Simulation summary

intermediate in the aqueous cleavage of the Si-O bond of Si(OSiH3)(OH)F-OSiH3 (a cluster model of SiO2) by OH⁻ with N(CH3)4⁺, 3 further explicit waters, etchant at 1 mol/L, its parts already together, associative path; at this point: adduct; B3LYP-D4/C-PCM; length of the Si–O bond to the leaving group 1.746 angstrom
amorphous Si2N2O with 1.7 NH2, 3.4 OH and 3.4 NH per nm², etch step (*NH)2(*O)Si(OH) + HF(g) + H2O(g) → (*NH)2(*O)SiF + H2O(g) + H2O(g) (HF replacing OH, with H2O as the proton's relay), at the Si that starts bonded to O at 1.62, O at 1.66, N at 1.70 and N at 1.73 Å, whose 1.62 Å bond breaks, 1.18 nm² cell; r2SCAN+rVV10 (remark: its edge-sharing tetrahedra may be unusually reactive; one patch of a glass that a learned potential made; one site of one small amorphous model; the surface is metastable, as it has a lower form); length of the new silicon–fluorine bond in the reaction product 1.59 angstrom
amorphous Ga-Zn oxide (Ga:Zn = 5:1), O atom (bonded to 3 Ga at 1.85 to 1.90 Å) (the higher in coupling of 2 such), defect-free, quenched sample 3; r2SCAN with semicore states (remark: such values missed their lab check; a learned potential made the glass); nuclear quadrupole coupling constant C_Q of ¹⁷O 6.26 MHz
amorphous SiO2 with 4.1 OH groups/nm², Ge atom (in F2Ge; bonded to 2 F, and to 2 O of the surface) of the adsorbed product of the step O-H* + O-GeF3* → (O)2GeF2* + HF (earlier: GeF4 binds at O-H and loses F as HF), areal coverage of 0.69 per square nanometer; PBEsol ΔSCF on r2SCAN+rVV10 geometries (remark: not checked against measurements; one small patch, and a learned potential made the glass; the surface is metastable, as it has a lower form; a 3p hole stands in for the 3d one; the product may have lower forms); Ge 3d5/2 binding energy shift relative to Ge bonded to 4 F in gas-phase GeF4 -1.64 eV
Ir in Fm-3m, randomly placed Sn atoms on Ir sites, 5.8 per 100 lattice sites, atoms at rest, averaged over directions; LDA + Kubo-Greenwood on PBEsol geometries; residual (zero-temperature) resistivity 26.0 μΩ·cm; residual resistivity per unit defect concentration 4.5 μΩ cm per % of sites
solid Ti(C6H10NO2)2(OtBu)2 (C6H10NO2 has SMILES CC([O-])=CC(=O)N(C)C), C2/c molecular crystal with 2 formula units in the primitive unit cell; r2SCAN+rVV10//rev-vdW-DF2 (remark: the same calculation in rev-vdW-DF2 missed its lab check on differences between like compounds); latent heat of sublimation at 298 K 158.0 kJ/mol
Ga2O3 (amorphous), O atom (bonded to 3 Ga; 3.66 Å from the defect) at interstitial H (charge -1; as H on metal; nearest metals Ga at 1.5 Å, Ga at 2.2 Å, Ga at 2.7 Å, Ga at 2.8 Å and Ga at 2.9 Å); r²SCAN (remark: such values missed their lab check; a learned potential made the glass; usually not the lowest form at this charge); nuclear quadrupole coupling constant C_Q of ¹⁷O 5.96 MHz; η (EFG) 0.13
unterminated wurtzite-phase ZnO(10-10), recoil ejection of Zn from the surface, Zn held by 3 Zn-O bonds to the surface, 0.34 Å below the outermost atom, knocked at 50° to the outward normal with a random open azimuth, 10.81 eV recoil, single trajectory, 1.34 nm² slab cell, 0 K; r2SCAN molecular dynamics (remark: may be off, as the trajectory didn't conserve energy well); E_kin,⊥ of the Zn atom at 169.39 fs 0.41 eV; E_kin,⊥ of the Zn atom at 217.39 fs 0.34 eV